Simulation summary

According to r2SCAN+SOC, holes in chalcopyrite InGaP$_{2}$ in I$\bar{4}$2d has a Seebeck coefficient (1e+18 cm⁻³ doping, 300 K) of 512 μV K⁻¹, a Seebeck coefficient (1e+19 cm⁻³ doping, 300 K) of 319 μV K⁻¹, a Seebeck coefficient (1e+20 cm⁻³ doping, 300 K) of 154 μV K⁻¹ and a Seebeck coefficient (1e+21 cm⁻³ doping, 300 K) of 45 μV K⁻¹.
At the HSE06+SOC level, electrons in Ga$_{4}$SnS$_{7}$ in Pc shows a Seebeck coefficient (1e+18 cm⁻³ doping, 300 K) of -426 μV K⁻¹, a Seebeck coefficient (1e+19 cm⁻³ doping, 300 K) of -234 μV K⁻¹, a Seebeck coefficient (1e+20 cm⁻³ doping, 300 K) of -84 μV K⁻¹ and a Seebeck coefficient (1e+21 cm⁻³ doping, 300 K) of -35 μV K⁻¹.
According to HSE06+SOC, holes in Sn$_{6}$SiO$_{8}$ in P6$_{3}$mc has a Seebeck coefficient (1e+18 cm⁻³ doping, 300 K) of 728 μV K⁻¹, a Seebeck coefficient (1e+19 cm⁻³ doping, 300 K) of 530 μV K⁻¹, a Seebeck coefficient (1e+20 cm⁻³ doping, 300 K) of 331 μV K⁻¹ and a Seebeck coefficient (1e+21 cm⁻³ doping, 300 K) of 126 μV K⁻¹.
According to r2SCAN+SOC, electrons in La$_{3}$CuSiSe$_{7}$ in P6$_{3}$ has a Seebeck coefficient (1e+18 cm⁻³ doping, 300 K) of -520 μV K⁻¹, a Seebeck coefficient (1e+19 cm⁻³ doping, 300 K) of -324 μV K⁻¹, a Seebeck coefficient (1e+20 cm⁻³ doping, 300 K) of -143 μV K⁻¹ and a Seebeck coefficient (1e+21 cm⁻³ doping, 300 K) of -16 μV K⁻¹.
According to r2SCAN+SOC, electrons in HgCd$_{7}$Te$_{8}$ in F$\bar{4}$3m (remark: The undoped crystal's own electrons and holes change the coefficient by 10 μV/K or more up to 10¹⁸ per cm³ at 900 K, and the second set's often at heavier doping and lower temperature too. Those values hang on the gap, and on giving electrons and holes the same relaxation time. r2SCAN usually makes a gap too narrow. HSE06 gives these bands a gap of 1.00 eV) has a Seebeck coefficient (1e+18 cm⁻³ doping, 300 K) of -170 μV K⁻¹ and a Seebeck coefficient (1e+19 cm⁻³ doping, 300 K) of -55 μV K⁻¹.
At the r2SCAN+SOC level, holes in Cu2CdSnTeSe3 in Cm (remark: The undoped crystal's own electrons and holes change the coefficient by 10 μV/K or more up to 10¹⁹ per cm³ at 300 K, up to 10²⁰ at 600 K and up to 10²⁰ at 900 K, and the second set's often at heavier doping and lower temperature too. Those values, of which some even have their sign reversed, hang on the gap, and on giving electrons and holes the same relaxation time. r2SCAN usually makes a gap too narrow. HSE06 gives these bands a gap of 0.53 eV) shows a Seebeck coefficient (1e+18 cm⁻³ doping, 300 K) of -36 μV K⁻¹, a Seebeck coefficient (1e+19 cm⁻³ doping, 300 K) of 184 μV K⁻¹, a Seebeck coefficient (1e+20 cm⁻³ doping, 300 K) of 126 μV K⁻¹ and a Seebeck coefficient (1e+21 cm⁻³ doping, 300 K) of 57 μV K⁻¹.
At the HSE06+SOC level, holes in AgCNH$_{2}$S$_{2}$ in I$\bar{4}$2d shows a Seebeck coefficient (1e+18 cm⁻³ doping, 300 K) of 710 μV K⁻¹, a Seebeck coefficient (1e+19 cm⁻³ doping, 300 K) of 512 μV K⁻¹, a Seebeck coefficient (1e+20 cm⁻³ doping, 300 K) of 317 μV K⁻¹ and a Seebeck coefficient (1e+21 cm⁻³ doping, 300 K) of 136 μV K⁻¹.
According to r2SCAN+SOC, electrons in CdZn$_{2}$S$_{3}$ in Cc has a Seebeck coefficient (1e+18 cm⁻³ doping, 300 K) of -278 μV K⁻¹, a Seebeck coefficient (1e+19 cm⁻³ doping, 300 K) of -110 μV K⁻¹ and a Seebeck coefficient (1e+20 cm⁻³ doping, 300 K) of -29 μV K⁻¹.
According to HSE06+SOC, holes in Al$_{6}$Ge$_{5}$ in R$\bar{3}$c has a Seebeck coefficient (1e+18 cm⁻³ doping, 300 K) of 412 μV K⁻¹, a Seebeck coefficient (1e+19 cm⁻³ doping, 300 K) of 221 μV K⁻¹, a Seebeck coefficient (1e+20 cm⁻³ doping, 300 K) of 92 μV K⁻¹ and a Seebeck coefficient (1e+21 cm⁻³ doping, 300 K) of 61 μV K⁻¹.
According to r2SCAN+SOC, electrons in SrSn$_{3}$Te$_{4}$ in P4/mmm (remark: The undoped crystal's own electrons and holes change the coefficient by 10 μV/K or more up to 10¹⁹ per cm³ at 600 K and up to 10¹⁹ at 900 K, and the second set's often at heavier doping and lower temperature too. Those values, of which some even have their sign reversed, hang on the gap, and on giving electrons and holes the same relaxation time. r2SCAN usually makes a gap too narrow. HSE06 gives these bands a gap of 0.29 eV) has a Seebeck coefficient (1e+18 cm⁻³ doping, 300 K) of -212 μV K⁻¹, a Seebeck coefficient (1e+19 cm⁻³ doping, 300 K) of -116 μV K⁻¹, a Seebeck coefficient (1e+20 cm⁻³ doping, 300 K) of -73 μV K⁻¹ and a Seebeck coefficient (1e+21 cm⁻³ doping, 300 K) of -48 μV K⁻¹.
According to HSE06+SOC, holes in TiO2(B) in C2/m (remark: The holes are so heavy that they may hop rather than move in bands, which the calculation assumes) has a Seebeck coefficient (1e+18 cm⁻³ doping, 300 K) of 756 μV K⁻¹, a Seebeck coefficient (1e+19 cm⁻³ doping, 300 K) of 558 μV K⁻¹, a Seebeck coefficient (1e+20 cm⁻³ doping, 300 K) of 361 μV K⁻¹ and a Seebeck coefficient (1e+21 cm⁻³ doping, 300 K) of 179 μV K⁻¹.
At the HSE06+SOC level, electrons in ZnTaO$_{3}$ in P$\bar{1}$ shows a Seebeck coefficient (1e+18 cm⁻³ doping, 300 K) of -496 μV K⁻¹, a Seebeck coefficient (1e+19 cm⁻³ doping, 300 K) of -300 μV K⁻¹, a Seebeck coefficient (1e+20 cm⁻³ doping, 300 K) of -125 μV K⁻¹ and a Seebeck coefficient (1e+21 cm⁻³ doping, 300 K) of -44 μV K⁻¹.
According to r2SCAN+SOC, electrons in ilmenite-type silver bismuthate (remark: The undoped crystal's own electrons and holes change the coefficient by 10 μV/K or more up to 10²⁰ per cm³ at 300 K, up to 10²⁰ at 600 K and up to 10²⁰ at 900 K, and the second set's often at heavier doping and lower temperature too. Those values hang on the overlap, and on giving electrons and holes the same relaxation time. r2SCAN can close a real gap. HSE06 gives these bands no gap) has a Seebeck coefficient (1e+18 cm⁻³ doping, 300 K) of -20 μV K⁻¹, a Seebeck coefficient (1e+19 cm⁻³ doping, 300 K) of -21 μV K⁻¹, a Seebeck coefficient (1e+20 cm⁻³ doping, 300 K) of -30 μV K⁻¹ and a Seebeck coefficient (1e+21 cm⁻³ doping, 300 K) of -13 μV K⁻¹.
According to r2SCAN+SOC, holes in MgGa2SnAs4 in I-42m (remark: The undoped crystal's own electrons and holes change the coefficient by 10 μV/K or more up to 10¹⁸ per cm³ at 900 K, and the second set's often at heavier doping and lower temperature too. Those values hang on the gap, and on giving electrons and holes the same relaxation time. r2SCAN usually makes a gap too narrow. HSE06 gives these bands a gap of 1.10 eV) has a Seebeck coefficient (1e+18 cm⁻³ doping, 300 K) of 456 μV K⁻¹, a Seebeck coefficient (1e+19 cm⁻³ doping, 300 K) of 268 μV K⁻¹, a Seebeck coefficient (1e+20 cm⁻³ doping, 300 K) of 116 μV K⁻¹ and a Seebeck coefficient (1e+21 cm⁻³ doping, 300 K) of 45 μV K⁻¹.
According to HSE06+SOC, holes in BaCaAs$_{2}$O$_{7}$ in P$\bar{1}$ (remark: The holes are so heavy that they may hop rather than move in bands, which the calculation assumes) has a Seebeck coefficient (1e+18 cm⁻³ doping, 300 K) of 747 μV K⁻¹, a Seebeck coefficient (1e+19 cm⁻³ doping, 300 K) of 549 μV K⁻¹, a Seebeck coefficient (1e+20 cm⁻³ doping, 300 K) of 351 μV K⁻¹ and a Seebeck coefficient (1e+21 cm⁻³ doping, 300 K) of 157 μV K⁻¹.
According to r2SCAN+SOC, holes in Sr$_{3}$Ta$_{2}$O$_{8}$ in R$\bar{3}$m has a Seebeck coefficient (1e+18 cm⁻³ doping, 300 K) of 772 μV K⁻¹, a Seebeck coefficient (1e+19 cm⁻³ doping, 300 K) of 574 μV K⁻¹, a Seebeck coefficient (1e+20 cm⁻³ doping, 300 K) of 375 μV K⁻¹ and a Seebeck coefficient (1e+21 cm⁻³ doping, 300 K) of 179 μV K⁻¹.